the reaction CH3CHCH2* → CH2CHCH2* + H* on Si-terminated IrSi(011) (axes b < a < c) precovered with 15.3 Si per nm², 1.57 nm² cell
functional: harmonic transition-state theory on optB88-vdW//rev-vdW-DF2
remark: the same calculation in rev-vdW-DF2 missed its lab check on clean surfaces' barriers; the barrier may be too high, as the path starts above the reactants' lowest state; the layer is metastable
log₁₀ of the surface reaction probability per collision from the gas phase at 300 °C: -2.0

niobium metal (Nb) in Im-3m, #229, B–vacancy complex, equilibrium vacancies, 1 bar B2H6 + 1 bar H2, compound formation excluded
functional: r²SCAN+rVV10 on rescaled r²SCAN geometries
remark: not checked against measurements; beyond the dilute limit, so only a formal value
common logarithm of the equilibrium B-to-host atom ratio in solid solution at 400 °C: -1.4
common logarithm of the equilibrium B-to-host atom ratio in solid solution at 800 °C: 2.1

amorphous In-Ga oxide (In:Ga = 3:1), In atom (bonded to 6 O; to 5 O without the defect; 2.49 Å from the defect) at two interstitial H from a split H2 (charge 0; as one H on metal and a hydroxyl; the metals nearest to either H are In at 1.9 Å, In at 2.4 Å, Ga at 2.4 Å, In at 2.5 Å and In at 2.9 Å)
functional: r²SCAN
remark: not checked against measurements; a learned potential made the glass; with the core hole its sign may differ
initial-state ΔBE(In 1s) vs. the In mean in the defect-free film: -0.16 eV
initial-state chemical shift of the In 1s XPS binding energy from the same atom's defect-free value: -0.13 eV

the reaction SiH3Cl* → SiH3* + Cl* on Si-terminated TaSi2(10-12) precovered with 11.8 Si per nm², 1.53 nm² cell
functional: RPBE//rev-vdW-DF2
reverse barrier referenced to the products adsorbed separately: 1.85 eV
ETS relative to the gas-phase reactant: 0.80 eV

Bi diffusion along the Rh(111)/O-terminated α-quartz SiO2(0001) coincidence interface, 13:4 coincidence cell, rotation angle 13.9°, SiO2 strained by -1.5% and -1.5%
functional: PBEsol
remark: the same calculation in r2SCAN missed its lab check; an idealized interface; metastable, as the host can rebuild around the defect; the defect probably lies lower away from the interface
energy of interstitial or interstitialcy Bi above the most favourable Bi configuration there: 1.41 eV

indium gallium zinc oxide (ZnInGaO4) in R3m, #160, Li_Ga defect, ordered model, q = -2, n_def = 1×10²⁰ cm⁻³, T = 300 K, BTE-RTA without phonon-carrier scattering
functional: r²SCAN + T-matrix and Boltzmann transport
remark: this method missed its lab check on dopants that give free carriers; the defect's scattering is probably a little low; the real, disordered material conducts heat much less well
phonon mean free path at 50% cumulative thermal conductivity: 180 nm

amorphous InGaZnO_x (In/Ga/Zn molar ratio 1/3/6), O atom (bonded to 2 Ga and 2 Zn at 1.88 to 2.11 Å), non-defective cell, melt-quench realization 8
functional: LAK on r²SCAN geometries
remark: such values missed their lab check; a learned potential made the glass
¹⁷O quadrupole coupling constant (C_Q): 1.44 MHz

freestanding (111)-oriented Hf0.5Zr0.5O2 thin film 6 cation layers thick, cut from the ferroelectric orthorhombic Pca2_1 phase, polar axis c, Hf and Zr in alternate planes, with 1 × (OH⁻ added on the positive face and H⁺ added on the negative face), doped with 1 La for Hf and 1 interstitial H per 45 Å² cell, dopants in the middle layers
functional: one-shot HSE06 on r²SCAN+rVV10 orbitals and geometries
remark: not checked against measurements
E_sol (from H2O and hexagonal La2O3, releasing m-HfO2): 0.521 eV per La

CuAl in C2/m, #12, nitrogen displaced off-center from the copper lattice site, Cu site, Wyckoff position 4i, nearest neighbor Al at 2.38 Å, β = 125°
functional: PBEsol + defect scattering theory
remark: not checked against measurements; another form may be the real one; another form has nearly the same energy
orientationally averaged specific residual resistivity (dilute limit): 19.4 μΩ cm per at.%

gas-phase dissociation BMe2(Me-amd)⁻ → BMe2 + Me-amd⁻, Me-amd: N,N'-dimethylacetamidinato
functional: ωB97M-V//ωB97X-D3(BJ)
remark: not checked against measurements; the ion is at best metastable; a dipole-bound anion wouldn't show in this basis
energy of dissociation at 0 K: 2.75 eV

carbon (C) in Fd-3m, #227, Au_C defect, charge -2, spin 1/2, about Cs symmetry, nucleus: C with 4 C at 1.49 to 1.57 Å, 1.49 Å from the atom with the most spin, mean of 2 alike
functional: PBEsol on HSE06 geometries
¹³C Fermi contact term a: -11.8 MHz
¹³C anisotropic hyperfine parameter b (A∥ = a + 2b): -0.64 MHz
N↑ − N↓ in the atom's Voronoi cell: 0.004 electrons

bare W(110), Br atom (bonded to H, and to 2 W of the surface) of intact adsorbed HBr, coverage 0.88 per nm²
functional: r²SCAN+rVV10
remark: at best metastable, as a reacted form is lower
bond distance R(Br–H): 1.48 Å
closest Br–W contact distance to the surface: 2.74 Å
max. Br-W bond length (adsorbate-substrate): 2.78 Å
vertical position with respect to the top non-H surface atom prior to adsorption: 2.4 Å

SiH2I adsorbed on the I-precovered Si-terminated C54-TiSi2(111) surface (5.9 I/nm²), simulation cell of 1.36 nm² in the surface plane
functional: RPBE//rev-vdW-DF2
remark: the same calculation in rev-vdW-DF2 missed its lab check on clean surfaces; the layer has a lower arrangement that the search missed
formation energy w.r.t. SiH4(g) + HI(g) + H2(g): 0.24 eV
shift in adsorption energy vs. the clean surface (positive if weaker): 1.03 eV

elementary step Si2H6* → 2 SiH3* on a NiSi2(111) slab with Si termination and 5.2 CH2CHCH2/nm² precoverage, simulation cell of 1.15 nm² in the surface plane
functional: rev-vdW-DF2
remark: this method missed its lab check on clean surfaces' barriers; the layer has a lower arrangement that the search missed; the surface itself rearranges; counts from the reactant's rearranged layer; the search may have missed a lower arrangement of the layer; no saddle, and the path may rise further
E_max of the proposed path vs. gas-phase reactant: 2.49 eV

pristine Ta-terminated θ-TaN (0001) surface, ordered monolayer of the thiol C12H26S (R-SH → RS* + ½ H2, R = dodecyl), Γ = 3.84 molecules nm⁻², 2/cell
functional: r²SCAN+rVV10 on rev-vdW-DF2 geometries
remark: not checked against measurements; the uncoated surface has a lower, rebuilt form
energy of reaction per attached molecule starting from the unfunctionalised substrate and the gas (negative if downhill): -4.19 eV

zinc-blende gallium(III) phosphide in F-43m, #216, Sn_P defect, charge +1, spin 1, about C3v symmetry, nucleus: P with 4 Ga at 2.34 to 2.38 Å, 3.88 Å from the atom with the most spin, mean of 6 alike
functional: HSE06
remark: the ground state is unsure; the isotropic part lacks core polarization
A_iso(³¹P): 19.9 MHz
anisotropic part of the ³¹P hyperfine tensor, (A∥ − a_iso)/2: 13.1 MHz

Si3N4 (amorphous, surface F: 4.3 nm⁻², surface NH: 4.3 nm⁻²), etch step (*N)SiF3 + CHF3(g) → *N(CHF2) + SiF4(g) (CHF3 breaking the last Si-N back bond; once the site has reacted with 2 HF), Si center with bond distances of 1.57, 1.58 and 1.58 Å to F and 1.67 Å to N before reaction, 1.67 Å bond cleaved, 1.16 nm² simulation cell
functional: HSE06-D3(BJ)//r²SCAN+rVV10
remark: not checked against measurements; its edge-sharing tetrahedra may be unusually reactive; one patch of a glass that a learned potential made; one site of one small amorphous model; the surface is metastable, as it has a lower form
ΔE_rxn with reactants and products at infinite separation: -0.44 eV
reaction energy from separated reactants to adsorbed products: -0.79 eV
E_des of the gaseous product: 0.35 eV

zinc-blende cadmium telluride in F-43m, #216, Na_Cd–Ag_Cd pair, charge state 0, Cs symmetry
functional: r²SCAN
mean Na–Te distance over 3 neighbors of the defect Na atom in a 64-site cell with one k-point: 3.122 Å
net spin magnetic moment: 0 Bohr magnetons

cation-codoped polar orthorhombic Hf0.5Zr0.5O2 containing Y (6.25% of cation sites) and Ta (6.25% of cation sites), (001) layer under equibiaxial strain of +2%, one Hf14Zr14Y2Ta2O64 special quasi-random cell, domain-wall-free switching with interchange of spacer and polar sublayers
functional: r²SCAN+rVV10
remark: not checked against measurements
energy of the polarization-reversed state with respect to the starting state, for a fixed dopant arrangement: -2.5 meV per formula unit
spontaneous polarisation along c, taken as half the switched charge: 45.0 μC cm⁻²

amorphous In-Ga-Zn oxide (In:Ga:Zn = 5:1:6), O atom (bonded to 3 In and 1 Zn; 3.89 Å from the defect) at an O vacancy with one H 2.7 Å away (charge -1; as H on metal; the missing O was bonded to 1 In and 3 Zn; the metals nearest to the vacant site are Zn at 1.6 Å, Zn at 1.8 Å, In at 2.0 Å, Zn at 2.2 Å and Zn at 3.1 Å)
functional: HSE06 on r²SCAN geometries
remark: such values missed their lab check; a learned potential made the glass; it may ionize in a larger cell; metals trap two of the electrons, and in HSE06 such forms are almost never as stable as charge +1
¹⁷O quadrupole coupling constant (C_Q): -1.76 MHz

amorphous In-Ga-O with In:Ga = 1:2, In atom (bonded to 5 O at 2.10 to 2.26 Å), non-defective cell, melt-quench realization 6
functional: r²SCAN with semicore states
remark: such values missed their lab check, which had only other elements; a learned potential made the glass; the sign means little, as η is near 1
nuclear quadrupole interaction constant C_Q(¹¹⁵In): -240 MHz

cation-codoped polar orthorhombic Hf0.5Zr0.5O2 containing La (12.5% of cation sites) and Mo (6.25% of cation sites), zero external stress, one Hf13Zr13La4Mo2O64 SQS supercell, one domain, index 1 for the long axis and 3 for the polar axis, pointing along P relative to fluorite
functional: PBEsol
remark: not checked against measurements; uncertain, as one strain is very soft
piezoelectric tensor component d33: -3.8 pm/V
piezoelectric tensor component d31: -6.2 pm/V
piezoelectric tensor component d32: 0.1 pm/V
piezoelectric tensor component d15: -2.9 pm/V
piezoelectric tensor component d24: 11.4 pm/V

alpha-aluminum oxide in R-3c, #167, Cl_O–Ca_Al pair, charge-state-specific ground-state geometry
functional: r²SCAN
remark: not checked against measurements
(+1/0) charge transition level above the VBM: 0.23 eV
d(ET − EV)/dp, +1/0 level: -4 meV/GPa
pressure coefficient of the depth of the (+1/0) charge transition level below the conduction band edge: 53 meV/GPa

GeAsSe in Pnna, interstitial B
functional: HSE06
remark: a lower state may be missing; the guest may have taken a host atom's site; a charge may not be stable; this method missed its lab check on levels
0–0 transition energy for hole capture starting from charge state 0: 1.31 eV
E_rel (h⁺ capture at q = 0): 0.91 eV

splitting of surface-bound Si2H6 into 2 surface-bound SiH3 fragments on rhodium(211) with a pre-existing chlorine coverage of 5.6 atoms per nm², simulation cell of 1.07 nm² in the surface plane
functional: optB88-vdW//rev-vdW-DF2
remark: the same calculation in rev-vdW-DF2 missed its lab check on clean surfaces' barriers; the path may rise further; any barrier to entering the layer is left out; only an estimate, as no saddle converged
ETS relative to the gas-phase reactant: -0.43 eV

amorphous In-Ga-O with In:Ga = 1:1, O atom (bonded to 1 In and 2 Ga at 1.88 to 2.17 Å), non-defective cell, melt-quench realization 6
functional: LAK on r²SCAN geometries
remark: such values missed their lab check; a learned potential made the glass
¹⁷O quadrupole coupling constant (C_Q): 2.81 MHz

zinc-blende Si0.5Ge0.5, Au_Si defect, atomically ordered alloy, net magnetization 2 μB/cell (q = +1), 1 μB/cell (q = 0)
functional: DD-r²SCAN
remark: the spin is unsure; a lower electronic state was found; such values missed their lab check
lattice relaxation energy in charge state +1, starting from the relaxed structure of charge state 0: 0.10 eV
HR factor, q = +1, starting at the q = 0 geometry: 7.9
energy of the effective phonon mode at charge +1, 1D configuration coordinate for the +1/0 transition: 13 meV
lattice relaxation energy in charge state 0, starting from the relaxed structure of charge state +1: 0.10 eV
HR factor, q = 0, starting at the q = +1 geometry: 7.2
energy of the effective phonon mode at charge 0, 1D configuration coordinate for the +1/0 transition: 14 meV

perovskite (CaTiO3)_8 containing 1 Ca-site Na and 1 Ti-site Ta, one quasirandom arrangement, vanishing stress tensor, sp. gr. P1, pseudocubic directions labeled so that a ≤ b ≤ c
functional: r²SCAN+rVV10
remark: not checked against measurements; the perovskite cell's tilts and polarity may come from its cation order; the cell is polar, so this may be a frozen ferroelectric's response; includes local shifts around the defects
P_ion (formal charges): 10.9 μC cm⁻²

amorphous In-Ga-Zn oxide (In:Ga:Zn = 3:1:1), O atom (bonded to 3 In and 1 Zn; 3.78 Å from the defect) at interstitial H (charge +1; as a hydroxyl; nearest metals In at 2.6 Å, Ga at 2.7 Å, In at 2.7 Å, In at 2.9 Å and In at 3.0 Å)
functional: r²SCAN
remark: not checked against measurements; a learned potential made the glass; without the cell's charged background, about 0.2 eV higher per unit of positive charge; with the core hole its sign may differ
initial-state ΔBE(O 1s) vs. the O mean in the defect-free film: 0.10 eV
initial-state chemical shift of the O 1s XPS binding energy from the same atom's defect-free value: 0.05 eV

otherwise Cl-terminated Ge(001)-(2×1), reaction SiHCl3(g) → SiCl3* + H* (dissociative adsorption) at the two atoms of one dimer (bare Ge and bare Ge), 2.56 nm² slab cell
functional: transition-state theory on HSE06-D3(BJ)//r²SCAN+rVV10
remark: r2SCAN+rVV10 missed its lab check on barriers
log10 of the number of barrier crossings per second per free site from the gas at 1 Torr, 300 °C: -1.5
log10 of the number of barrier crossings per second per free site from the gas at 1 Torr, 400 °C: -1.1
log10 of the number of barrier crossings per second per free site from the gas at 1 Torr, 500 °C: -0.8
log10(k/s⁻¹) from the adsorbed state at 300 °C: 3.2
log10(k/s⁻¹) from the adsorbed state at 400 °C: 4.6
log10(k/s⁻¹) from the adsorbed state at 500 °C: 5.5

gaseous BrCl, name: bromine monochloride
functional: binary-encounter-Bethe (BEB) theory on G0W0 levels//ωB97X-D3(BJ)
remark: not checked against measurements
total electron-impact ionization cross section Q_ion(12 eV): 0.250 Å²
total electron-impact ionization cross section Q_ion(15 eV): 1.19 Å²
total electron-impact ionization cross section Q_ion(20 eV): 3.15 Å²
total electron-impact ionization cross section Q_ion(30 eV): 5.57 Å²
total electron-impact ionization cross section Q_ion(50 eV): 7.35 Å²
total electron-impact ionization cross section Q_ion(70 eV): 7.55 Å²

amorphous Ga2O3, O atom (neighbours Ga at 1.85 Å (which has 4 O), Ga at 1.85 Å (4 O), Ga at 1.94 Å (4 O); 2.19 Å from the defect) at an O vacancy holding one H (charge +1; as H on metal; the missing O was bonded to 3 Ga; nearest metals Ga at 1.8 Å, Ga at 2.2 Å, Ga at 2.3 Å, Ga at 3.1 Å and Ga at 3.6 Å)
functional: r²SCAN
remark: such values missed their lab check; a learned potential made the glass
¹⁷O quadrupole coupling constant (C_Q): 6.25 MHz
electric field gradient asymmetry parameter: 0.14